First-principles data

We ran PBE on defect chalcopyrite CdGa2Te4 (space group I-4) and found that its computed smallest direct gap is 1.154 eV. We ran HSE06@PBE on γ-indium(II) selenide and found that its computed smallest direct gap is 0.996 eV. In the lab, InSe (R3m) shows a smallest direct gap of 1.35 eV (rhombohedral).